Calculated properties

PBEsol predicts that a selenium substitutional on phosphorus in B2PAs (#8) (biaxial ε∥ = +1.2% in (10-10) ({211} in cubic indices), 1/9 substitution) has a lattice constant a of 5.691 Å, a lattice constant b of 3.327 Å, a lattice constant c of 5.756 Å, a mean distance from the doped site to its 4 nearest neighbours of 2.124 Å and a change in volume per atom of 0.287 %. PBEsol predicts that Ba2SiO4 (#11) has a formation energy of -3.04 eV/atom. In experiments on Ba2SiO4 (Pnma), the formation enthalpy is -549.03 kcal/mol (298 K). TASK gives Bi substituting for Sb in a sheet of SbSe2 (1 in 12) a calculated gap between filled and empty levels of 0.000 eV. HSE06 predicts that the (110) surface of MnPdGa2 (P4/mmm) (5.9 Å film) has a work function of 4.57 eV.